Calculations on SeO3 [Ama2] with HSE06 hybrid DFT yield a calculated E_g^dir of 4.10 eV.
Calculations on Ba3LaAu4 [Im-3m] with r2SCAN meta-GGA yield a mean atomic volume of 30.0 Å³/atom.
Calculations on ZrSnO4 [Cmmm] with r2SCAN meta-GGA yield a mass density of 6.05 g/cm^3, a signed distance to the hull of all other phases (positive above) of 41 meV per atom and a cohesive energy per atom of 6.12 eV/atom.
With r2SCAN meta-GGA, we obtain for Sr3Ni2H9 [P-3m1] a mass density of 4.27 g/cm^3, a signed distance to the hull of all other phases (positive above) of 9 meV per atom, a cohesive energy per atom of 3.06 eV/atom and a density of states at the Fermi level of 0.09 per eV per atom.
Calculations on double perovskite strontium copper tellurate with spin-polarised G0W0 from HSE06 yield a height of the lowest empty d state above the conduction band bottom from one-shot GW on top of HSE06 of 0.00 eV.
Calculations on Cs5AgO2Te [P4/mmm] with derived from r²SCAN and from the RPA on the volume (on r²SCAN's orbitals) yield a RPA contraction of 1.9 %.
Calculations on SiI2Br(211) [Pnma] with r²SCAN+rVV10 yield a specific surface energy of 0.12 J/m2.
Calculations on ZnNi4O6 [Cmcm] with r2SCAN meta-GGA yield a mass density of 6.55 g/cm^3, a signed distance to the hull of all other phases (positive above) of 80 meV per atom, a cohesive energy per atom of 4.53 eV/atom and a density of states at the Fermi level of 0.18 per eV per atom.